DFT results

According to transition-state theory on HSE06-D3(BJ)//r2SCAN+rVV10 (no better than guessing on published processes), the initial uptake of bis(2,4-dimethylpentadienyl)ruthenium with no inhibitor on natively oxidised tungsten (modelled by amorphous WO3 with 4.1 OH per square nanometre) against amorphous SiO2 with 4.1 OH per square nanometre (p_precursor = 10 Pa) (remark: r2SCAN+rVV10 missed its lab check on sticking probabilities; first steps on ideal surfaces, not a film's selectivity; one patch of a glass that a learned potential made; the slab has a lower form; this approach missed its lab check on selectivity; uptake on SiO2 is rough) has a log10 of the uptake rate ratio, surface-oxidized W versus SiO2, 250 °C of 8.3 and a log10 of the uptake rate ratio, surface-oxidized W versus SiO2, 350 °C of 7.9.